- YZr5Ru6 (space group Cmmm): r2SCAN meta-GGA Bader volume averaged over Y sites 13.3 Å³, Bader volume averaged over Zr sites 13.2 Å³, Bader volume averaged over Ru sites 22.1 Å³
- CuNiYGe2 (space group No. 119): r2SCAN meta-GGA d_NN(Cu–Ge) 2.38 Å, d_NN(Ni–Ge) 2.38 Å, d_NN(Y–Ge) 3.11 Å
- RhV2S4 (space group C2/m): r2SCAN + spin-orbit coupling magnetocrystalline anisotropy constant 0.25 MJ/m³, magnetocrystalline anisotropy (MCA) 0.089 meV per magnetic atom
- Ta10Sr17S42 (space group No. 1): r2SCAN+rVV10 volume per atom 26 Å^3/atom
- Mo2W3Ta3 (space group No. 71): r2SCAN meta-GGA ρλ figure of merit along the worst transport axis 15.1 ×10⁻¹⁶ Ω m²
- C12H12AgN3O5 (space group P-1): r2SCAN+rVV10 elastic shear modulus 7.0 GPa, Young's modulus (Y) 18.6 GPa, Poisson ratio (ν) 0.33, calculated density 2.11 g/cm^3, bulk modulus of elasticity 16.8 GPa, A^U 4.6
- C15H11ClLiN3O4 (space group No. 2): HSE06 hybrid DFT calculated min. direct gap 3.67 eV, calculated E_g^SOC 3.61 eV
- pyrite-type osmium ditelluride: r2SCAN meta-GGA Pugh ratio (K/G) 1.42, longitudinal sound velocity 4.94 km/s, transverse sound velocity 2.98 km/s, average sound speed v_avg 3.29 km/s, T_Debye 348 K, minimum lattice thermal conductivity κ_min 0.77 W/mK